r2SCAN+rVV10 gives CoAl(110) on Sb2O3(100) (valentinite structure) (remark: this method failed its lab check) a work of separation W$_{sep}$ of 0.86 J m-2, a W$_{adh}$ (upper limit 2 × metal surface energy) of 0.86 J m-2 and a contact angle θ of 133 deg.
r2SCAN+rVV10 gives an InGaAs$_{2}$(001) [zincblende (100)]/ZnSnAs$_{2}$(100) heterostructure, fit 3 (remark: not checked against measurements) a valence band offset (InGaAs$_{2}$ relative to ZnSnAs$_{2}$) of -0.06 eV and a conduction band offset (InGaAs$_{2}$ relative to ZnSnAs$_{2}$) of -0.10 eV.
r2SCAN gives La4Rh3 on Si(001) an interfacial energy per unit area (γ$_{int}$) of -0.21 J m-2.
r2SCAN+rVV10 gives the AlGaN$_{2}$(010) [wurtzite (10-10)]/SrZn$_{2}$P$_{2}$(10-11) interface a work of separation W$_{sep}$ of 1.06 J m-2, a shortest film–substrate distance of 1.98 Å and an interface dipole potential of 0.88 eV.
r2SCAN gives amorphous Hf0.8Zr0.2O2 on 4H-SiC (remark: a learned potential made the glass) a ρ (insulator) of 8.292 g cm⁻³ and an insulator ε$_{∞}$ of 4.254.
HSE06+SOC predicts that Mg0.375Zn0.625O/ZnO on Mg0.375Zn0.625O(0001) (remark: this method failed a lab check: barrier for holes) has a valence band offset (Mg$_{0.375}$Zn$_{0.625}$O relative to ZnO) of -0.333 eV.
r2SCAN with HSE06 band edges gives Cr3Si on 6H-SiC(0001) (remark: this method failed its lab check) an n-type barrier height of 1.58 eV and a p-type barrier height of 1.32 eV.
r2SCAN+rVV10 predicts that Fm-3m ZrO2(111) on monolayer MoS2 (remark: it rests on a soft mode; this method missed its lab check) has an out-of-plane static dielectric constant of the film of 37.3.
r2SCAN with HSE06 band edges predicts that Sc5Si3 on Si(111), with segregated N (remark: this method failed its lab check) has an n-type barrier height of 0.31 eV and a p-type barrier height of 0.80 eV.
r2SCAN with HSE06 band edges predicts that a Zr$_{2}$Ga contact to 3C-SiC(100) (remark: this method failed its lab check) has an n-type barrier height of 0.38 eV and a p-type barrier height of 1.84 eV.
r2SCAN+rVV10 with HSE06 band edges gives an InP(100)/AgCl(100) heterostructure a valence band offset (InP relative to AgCl) of 0.79 eV and a conduction band offset (InP relative to AgCl) of -0.18 eV.
HSE06+SOC predicts that the Cd$_{0.0625}$Mg$_{0.9375}$S/Al$_{0.1875}$Ga$_{0.8125}$P$_{0.5}$Sb$_{0.5}$ heterojunction, coherently strained to (110)-oriented Ge has a valence band offset (Cd$_{0.0625}$Mg$_{0.9375}$S relative to Al$_{0.1875}$Ga$_{0.8125}$P$_{0.5}$Sb$_{0.5}$) of -2.937 eV, a calculated energy gap of Cd$_{0.0625}$Mg$_{0.9375}$S of 4.264 eV and a calculated energy gap of Al$_{0.1875}$Ga$_{0.8125}$P$_{0.5}$Sb$_{0.5}$ of 1.050 eV.
r2SCAN+rVV10 gives the HfO$_{2}$(010) [Pbca]/TaC(100) interface (remark: this method missed its lab check) an out-of-plane static dielectric constant of the film of 22.7.
HSE06+SOC gives the InAs$_{0.4375}$P$_{0.5625}$/In$_{0.6875}$Ga$_{0.3125}$As$_{0.5}$P$_{0.5}$ heterojunction, coherently strained to (001)-oriented InP a conduction band offset (In$_{0.6875}$Ga$_{0.3125}$As$_{0.5}$P$_{0.5}$ relative to InAs$_{0.4375}$P$_{0.5625}$) of 0.038 eV, a valence band offset (InAs$_{0.4375}$P$_{0.5625}$ relative to In$_{0.6875}$Ga$_{0.3125}$As$_{0.5}$P$_{0.5}$) of 0.011 eV, a calculated energy gap of InAs$_{0.4375}$P$_{0.5625}$ of 0.896 eV and a calculated energy gap of In$_{0.6875}$Ga$_{0.3125}$As$_{0.5}$P$_{0.5}$ of 0.945 eV.
r2SCAN+rVV10 with HSE06 band edges gives P42/nmc Zn3P2(001) on P-42m AgIn5Se8(001) a valence band offset (Zn$_{3}$P$_{2}$ relative to AgIn$_{5}$Se$_{8}$) of 1.57 eV and a conduction band offset (Zn$_{3}$P$_{2}$ relative to AgIn$_{5}$Se$_{8}$) of 1.56 eV.
r2SCAN+rVV10 with HSE06 band edges gives Pnma LaAsTe(100) on C2/m As2Te3(100) a valence band offset (LaAsTe relative to As$_{2}$Te$_{3}$) of 0.47 eV and a conduction band offset (LaAsTe relative to As$_{2}$Te$_{3}$) of 0.26 eV.
r2SCAN+rVV10 with HSE06 band edges gives Au(111)/MoO$_{3}$(100) (molybdite structure) an n-type barrier height of 0.41 eV.
r2SCAN+rVV10 with HSE06 band edges gives a CdZnTe$_{2}$(001) [zincblende (100)]/Ba$_{2}$SnO$_{4}$(001) heterostructure a valence band offset (CdZnTe$_{2}$ relative to Ba$_{2}$SnO$_{4}$) of 2.22 eV and a conduction band offset (CdZnTe$_{2}$ relative to Ba$_{2}$SnO$_{4}$) of -0.67 eV.
r2SCAN+rVV10 with HSE06 band edges predicts that MoC(10-10)/Cs$_{2}$P$_{3}$(100) (remark: this method failed a lab check: a barrier's change between two metals on one substrate) has an n-type barrier height of 0.61 eV and a p-type barrier height of 0.78 eV.
r2SCAN gives the amorphous P$_{0.9}$Er$_{0.1}$O$_{2.4}$/Si interface (remark: a learned potential made the glass; this method failed its lab check) a ρ (insulator) of 2.338 g cm⁻³ and an insulator ε$_{∞}$ of 2.056.
r2SCAN with HSE06 band edges gives a Cd contact to 6H-SiC(0001) (remark: this method failed its lab check) an n-type barrier height of 1.08 eV and a p-type barrier height of 1.83 eV.
r2SCAN gives a NbIr$_{3}$ contact to GaP(100) an interfacial energy per unit area (γ$_{int}$) of 0.47 J m-2.
r2SCAN+rVV10 with HSE06 band edges gives Ir(111)/ZrO$_{2}$(110) (polar orthorhombic hafnia structure) an n-type barrier height of 2.63 eV.
HSE06+SOC predicts that Si0.9375Sn0.0625/Si0.71875Ge0.28125 on Si0.71875Ge0.28125(001) has a conduction band offset (Si$_{0.71875}$Ge$_{0.28125}$ relative to Si$_{0.9375}$Sn$_{0.0625}$) of 0.091 eV, a valence band offset (Si$_{0.9375}$Sn$_{0.0625}$ relative to Si$_{0.71875}$Ge$_{0.28125}$) of -0.043 eV, a calculated energy gap of Si$_{0.9375}$Sn$_{0.0625}$ of 0.963 eV and a calculated energy gap of Si$_{0.71875}$Ge$_{0.28125}$ of 1.011 eV.
r2SCAN+rVV10 with HSE06 band edges predicts that an AlSb(110)/LaGaO$_{3}$(001) heterostructure has a valence band offset (AlSb relative to LaGaO$_{3}$) of 3.16 eV and a conduction band offset (AlSb relative to LaGaO$_{3}$) of -0.79 eV.
HSE06+SOC predicts that AlAs0.6875Sb0.3125/In0.5Ga0.5As on InP(001) has a conduction band offset (In$_{0.5}$Ga$_{0.5}$As relative to AlAs$_{0.6875}$Sb$_{0.3125}$) of -0.753 eV, a valence band offset (AlAs$_{0.6875}$Sb$_{0.3125}$ relative to In$_{0.5}$Ga$_{0.5}$As) of -0.118 eV, a calculated energy gap of AlAs$_{0.6875}$Sb$_{0.3125}$ of 1.523 eV and a calculated energy gap of In$_{0.5}$Ga$_{0.5}$As of 0.652 eV.
r2SCAN+rVV10 with HSE06 band edges predicts that Ti(0001)/CuSbS$_{2}$(001) (remark: this method failed a lab check: a barrier's change between two metals on one substrate) has an n-type barrier height of 0.50 eV and a p-type barrier height of 1.14 eV.
r2SCAN+rVV10 predicts that Pb(111)/TiSi(001) (FeB structure) has a work of separation W$_{sep}$ of 1.35 J m-2, a W$_{adh}$ (upper limit 2 × metal surface energy) of 0.93 J m-2, a contact angle θ of 0 deg and an interlayer distance at the interface of 2.14 Å.
r2SCAN+rVV10 with HSE06 band edges gives Fm-3m MgS(100) on I-4 ZnGa2Te4(100) a valence band offset (MgS relative to ZnGa$_{2}$Te$_{4}$) of -0.28 eV and a conduction band offset (MgS relative to ZnGa$_{2}$Te$_{4}$) of 2.02 eV.
r2SCAN+rVV10 gives Al(001)/Sr-terminated SrHfO$_{3}$(101) (orthorhombic perovskite structure) (remark: this method failed its lab check) a work of separation W$_{sep}$ of 1.07 J m-2, a W$_{adh}$ (upper limit 2 × metal surface energy) of 1.07 J m-2 and a contact angle θ of 96 deg.
r2SCAN+rVV10 gives the Co$_{2}$MnSn(110)/Cr(110) interface a work of separation W$_{sep}$ of 4.87 J m-2, a shortest film–substrate distance of 2.48 Å and a contact potential difference (CPD) of -0.23 eV.
r2SCAN+rVV10 predicts that Ni(111) on In2O3(110) (bixbyite structure) has an interlayer distance at the interface of 1.49 Å.